HfZr2VN4 (Pmm2), on the lattice of HfZr2TiN4 | DFT (LDA) | density of states within about 0.2 eV of the Fermi level 0.479 states/eV per atom | spin polarisation near the Fermi level 14.56 % | largest spin moment on one atom 0.524 μB
Sc2PtLi (Fm-3m), on the lattice of Sc2PtGa | DFT-PBE | density of states within about 0.2 eV of the Fermi level 0.792 states/eV per atom | mean Fermi velocity 2.279 10⁵ m/s
TaSSe (No. 156) | DFT (LDA) | density of states within about 0.2 eV of the Fermi level 0.501 states/eV per atom | mean Fermi velocity 5.311 10⁵ m/s
LaPt2GePb (No. 25) | DFT-PBEsol | density of states within about 0.2 eV of the Fermi level 0.575 states/eV per atom
RuIr (No. 187), biaxial ε∥ = -1%, (0001) plane | DFT-PBEsol | density of states within about 0.2 eV of the Fermi level 0.865 states/eV per atom | mean Fermi velocity 5.688 10⁵ m/s | energy relative to the unstrained cell 7.118 meV/atom | mean in-plane stress, positive in tension -8.231 GPa
PbBi (No. 123) | DFT-PBE | density of states within about 0.2 eV of the Fermi level 0.539 states/eV per atom
NbMoCN (No. 156), biaxial ε∥ = +1.2%, (0001) plane | DFT-PBE | density of states within about 0.2 eV of the Fermi level 0.356 states/eV per atom | energy relative to the unstrained cell 5.809 meV/atom | mean in-plane stress, positive in tension 7.019 GPa
In2PSb (No. 166), biaxial ε∥ = +3%, (0001) plane | LAK | density of states within about 0.2 eV of the Fermi level 0.475 states/eV per atom | mean Fermi velocity 7.364 10⁵ m/s
fluorite-type CuAl2 (Fm-3m) | DFT-PBE | density of states within about 0.2 eV of the Fermi level 0.284 states/eV per atom | mean Fermi velocity 11.36 10⁵ m/s
BC2O (No. 25) | MS2 | density of states within about 0.2 eV of the Fermi level 0.146 states/eV per atom
TiVCN (No. 123), +3% axial strain along [001] at fixed cross-section | DFT-PBEsol | density of states within about 0.2 eV of the Fermi level 0.555 states/eV per atom | mean Fermi velocity 4.702 10⁵ m/s | uniaxial stress, positive in tension 18.03 GPa
rock-salt hafnium mononitride | DFT-PBE | density of states within about 0.2 eV of the Fermi level 0.311 states/eV per atom | mean Fermi velocity 10.71 10⁵ m/s | shear modulus (Hill average) 155.9 GPa | Young's modulus (Hill average) 392.6 GPa | elastic constant C11 590.5 GPa | elastic constant C12 112.6 GPa [observed: shear modulus = 174 GPa (rock salt), Young's modulus = 420 GPa (ceramic, 298 K, stoichiometric, porosity unknown), C11 = 679 GPa (rock salt), C12 = 119 GPa (rock salt)]
In2AlBi3 (No. 156) | DFT (r2SCAN) (remark: doubtful) | density of states within about 0.2 eV of the Fermi level 0.026 states/eV per atom
RuSi2 (Fm-3m), on the lattice of CoSi2 | DFT-PBEsol | density of states within about 0.2 eV of the Fermi level 0.579 states/eV per atom | mean Fermi velocity 6.665 10⁵ m/s
HfNiGe2Si2 (No. 5), cell parameters taken from TiNiGe2Si2 | DFT-PBE | density of states within about 0.2 eV of the Fermi level 0.503 states/eV per atom
zirconium(III) chloride (No. 193), +0.75% [1-100] uniaxial strain | PBE+D3(BJ) (remark: doubtful) | density of states within about 0.2 eV of the Fermi level 0.386 states/eV per atom
Cr3Si-type Ti3Hg | DFT-PBEsol | density of states within about 0.2 eV of the Fermi level 0.864 states/eV per atom
Zn2MnSi (No. 225), at a pressure of 12 GPa | DFT (r2SCAN) (remark: doubtful) | density of states within about 0.2 eV of the Fermi level 0.526 states/eV per atom | mean Fermi velocity 6.915 10⁵ m/s
NbIr3 (No. 221) | RPBE | density of states within about 0.2 eV of the Fermi level 0.412 states/eV per atom | mean Fermi velocity 5.880 10⁵ m/s
L11 PtAg (R-3m) | DFT (r2SCAN) | density of states within about 0.2 eV of the Fermi level 0.386 states/eV per atom | mean Fermi velocity 8.810 10⁵ m/s
Pd2MnPt3Ni2 (No. 65) | DFT-PBEsol | density of states within about 0.2 eV of the Fermi level 1.383 states/eV per atom | spin polarisation near the Fermi level -21.17 % | largest spin moment on one atom 3.432 μB
NbWS3Te (No. 156), biaxial ε∥ = -1.5%, (0001) plane | DFT (LDA) | density of states within about 0.2 eV of the Fermi level 0.483 states/eV per atom
BaHfSiCl (No. 160) | revTPSS | density of states within about 0.2 eV of the Fermi level 0.520 states/eV per atom | mean Fermi velocity 4.139 10⁵ m/s
WMoSi4 (No. 12) | DFT-PBE | density of states within about 0.2 eV of the Fermi level 0.088 states/eV per atom
Ni3Cu3Al2 (P-4m2), -1% biaxial strain in the (110) plane | DFT-PBE | density of states within about 0.2 eV of the Fermi level 0.337 states/eV per atom
SnSi4Ge5 (No. 160), (10-10) biaxial strain, ε∥ = -1.5%, ε⊥ = 0 | AM05 | density of states within about 0.2 eV of the Fermi level 0.055 states/eV per atom
rock-salt ScSb (Fm-3m) | AM05 | density of states within about 0.2 eV of the Fermi level 0.181 states/eV per atom | mean Fermi velocity 6.906 10⁵ m/s
Mg3Li2Au (No. 164), biaxial ε∥ = -0.75%, (10-10) plane | RPBE | density of states within about 0.2 eV of the Fermi level 0.350 states/eV per atom | energy relative to the unstrained cell 0.622 meV/atom | mean in-plane stress, positive in tension -0.673 GPa
LaCu2Si2 (I4/mmm), +4.5% uniaxial strain along [110] | DFT (LDA) | density of states within about 0.2 eV of the Fermi level 0.298 states/eV per atom | energy relative to the unstrained cell 14.04 meV/atom | uniaxial stress, positive in tension 5.961 GPa
NbMoN2 (No. 187), at a pressure of 20 GPa | DFT-PBEsol | density of states within about 0.2 eV of the Fermi level 0.345 states/eV per atom
AlNbAs2Cl2 (P2/m), at 8 GPa | r2SCAN+rVV10 (remark: doubtful: the k-mesh, or the interpolation on it, may be too coarse) | density of states within about 0.2 eV of the Fermi level 0.430 states/eV per atom
Ta2MoRu3Si3 (Amm2) | DFT (r2SCAN) (remark: doubtful: the average over energy may be far from the value at the Fermi level itself, and can even change the other way) | density of states within about 0.2 eV of the Fermi level 0.595 states/eV per atom